DFT results

the aqueous cleavage of the Si-N bond of Si(OH)3-NHSiH3 (a cluster model of silicon nitride) by OH⁻ with N(CH3)4⁺ (3 further explicit waters, etchant at 1 mol/L, its parts already together, associative path) was studied in ωB97M-V/C-PCM//B3LYP-D4 (remark: this method missed its lab check; in ωB97M-V/SMD it lies below a neighboring minimum, so is no barrier from that side), where its Gibbs energy of the third transition state relative to the separated reactants (Si-N breaks and H transfer, 25 °C) equals 21.4 kJ/mol. Within PBE0-D3(BJ)/SMD//B3LYP-D4, the aqueous cleavage of the Si-Ge bond of SiH3-GeH3 (a cluster model of SiGe) by F⁻ (3 further explicit waters, etchant at 1 mol/L, associative path) (remark: this method missed its lab check; no saddle was found, so a constrained structure stands in for it) is found to have a Gibbs energy of the third transition state relative to the separated reactants (Si-O forms, 25 °C) of 72.9 kJ/mol. Within DLPNO-CCSD(T)/CBS//B3LYP-D4 plus ωB97M-V/SMD solvation, the aqueous cleavage of the B-N bond of B(OH)2-NHBH2 (a cluster model of boron nitride) by acid hydrolysis with H3O⁺ (extra explicit waters: 3, etchant: 1 M, mechanism: associative) (remark: this method missed its lab check; in ωB97M-V/SMD it lies below a neighboring minimum, so is no barrier from that side; probably too high, as the hydronium must stay beside the bond) is found to have a Gibbs energy of the third transition state relative to the separated reactants (B-N breaks and H transfer, 25 °C) of 73.7 kJ/mol. the NH$_3$-facilitated splitting of the Si–N linkage of Si(NH$_2$)$_3$-N(SiH$_3$)$_2$ (a molecular model of silicon nitride) by water in aqueous media (extra explicit waters: 3, etchant: 1 M, mechanism: associative) was studied in PBE0-D3(BJ)/SMD//B3LYP-D4 (remark: this method missed its lab check; in ωB97M-V/SMD it lies below a neighboring minimum, so is no barrier from that side), where its Gibbs energy of the third transition state relative to the separated reactants (2 H transfers, 25 °C) equals 31.2 kJ/mol. Si-Ge bond breaking by HF$_2$⁻(aq) in SiGe modeled as a Si(GeH$_3$)$_2$(OH)-GeH$_3$ cluster (extra explicit waters: 3, etchant: 1 M, mechanism: associative) was studied in ωB97M-V/C-PCM//B3LYP-D4 (remark: this method missed its lab check; in ωB97M-V/SMD it lies below a neighboring minimum, so is no barrier from that side), where its Gibbs energy of the third transition state relative to the separated reactants (H transfer, 25 °C) equals 57.6 kJ/mol.